MgZn4O5 (space group R3m) by SevenNet-l3i5 (machine-learned potential) → bulk modulus K 130 GPa
tetragonal AlGa2BP4 (space group P-42m) by GFN1-xTB (tight binding) → bulk modulus K 82 GPa
Ge2NPO (space group Cc) by MACE-MPA-0 (machine-learned potential) → bulk modulus K 50 GPa
tetragonal Cu3Mg2CdP4 (space group P-42m) by SevenNet-0 (machine-learned potential) → bulk modulus K 81 GPa